DFT results

Q: What does B2GP-PLYP-D3(BJ)//ωB97X-D3(BJ) give for the gas-phase dissociation SH(OiPr) → S(OiPr) + H (remark: not checked against measurements)?
A: The D_0 is 3.10 eV.

Task: estimate the r²SCAN-D4//ωB97X-D3(BJ) result for the gas-phase dissociation TeMe(SMe) → Te(SMe) + CH3 (remark: not checked against measurements).
Answer: D_0 1.89 eV

Task: estimate the CCSD(T)//ωB97X-D3(BJ) result for the gas-phase dissociation ZrCp → Zr + Cp (remark: not checked against measurements; a ground state's spin is unsure; an atom's spin-orbit lowering may be too small).
Answer: D_0 4.03 eV

Q: What does ωB97M-V//ωB97X-D3(BJ) give for NbI<sub>5</sub> → NbI<sub>4</sub> + I (gas phase) (remark: not checked against measurements; far from the other functionals)?
A: The D_0 is 1.03 eV.

Q: What does ωB97M-V//ωB97X-D3(BJ) give for the gas-phase dissociation Ru(CO)3(NMe3) → Ru(CO)3 + NMe3 (remark: not checked against measurements)?
A: The D_0 is 1.52 eV.

Q: What does r²SCAN-D4//ωB97X-D3(BJ) give for CF<sub>2</sub>BrI → CF<sub>2</sub>Br + I (gas phase) (remark: not checked against measurements)?
A: The D_0 is 1.93 eV.

Q: What does B2GP-PLYP-D3(BJ)//ωB97X-D3(BJ) give for CFBrI<sub>2</sub> → CFI<sub>2</sub> + Br (gas phase) (remark: not checked against measurements)?
A: The D_0 is 2.43 eV.

Q: What does PBE0-D3(BJ)//ωB97X-D3(BJ) give for the gas-phase dissociation ZrCp2Me2 → ZrCpMe2 + Cp (remark: not checked against measurements)?
A: The D_0 is 4.22 eV.

Q: What does ωB97M-V//ωB97X-D3(BJ) give for the gas-phase dissociation AuMe(CNMe) → AuMe + CNMe (CNMe: methyl isocyanide) (remark: not checked against measurements)?
A: The D_0 is 1.81 eV.

Task: estimate the ωB97M-V//ωB97X-D3(BJ) result for the gas-phase dissociation Ru(dmbd)(CO) → Ru(dmbd) + CO (dmbd: 2,3-dimethylbutadiene) (remark: not checked against measurements; far from the other functionals).
Answer: D_0 2.07 eV

Task: estimate the PBE0-D3(BJ)//ωB97X-D3(BJ) result for bond scission in a free Mo(CO)2(N2) molecule to form Mo(CO)2 and N2 (remark: not checked against measurements; a ground state's spin is unsure).
Answer: D_0 1.38 eV

Q: What does CCSD(T)//ωB97X-D3(BJ) give for SiH<sub>3</sub>(OCH<sub>2</sub>CF<sub>3</sub>) → SiH<sub>2</sub>(OCH<sub>2</sub>CF<sub>3</sub>) + H (gas phase) (remark: not checked against measurements)?
A: The D_0 is 3.95 eV.

Q: What does PBE0-D3(BJ)//ωB97X-D3(BJ) give for the gas-phase dissociation SiH2(NEt2) → SiH(NEt2) + H (remark: not checked against measurements)?
A: The D_0 is 2.22 eV.

Task: estimate the CCSD(T)//ωB97X-D3(BJ) result for BiH → Bi + H (gas phase) (remark: not checked against measurements).
Answer: D_0 2.11 eV

Task: estimate the B2GP-PLYP-D3(BJ)//ωB97X-D3(BJ) result for the gas-phase dissociation HfCl3(NMe2) → HfCl2(NMe2) + Cl (remark: not checked against measurements).
Answer: D_0 5.33 eV

Task: estimate the PBE0-D3(BJ)//ωB97X-D3(BJ) result for the gas-phase dissociation TiCpCl3 → TiCl3 + Cp (remark: not checked against measurements).
Answer: D_0 3.09 eV